orthorhombic Ti2CrN3 in Immm, +0.8% biaxial strain in the (001) plane
functional: GGA-PBEsol
net moment: 0.31 μB per atom

monoclinic MnSbO3 in C2/c, spins ferromagnetic
functional: GGA-PBE
net moment: 0.80 μB per atom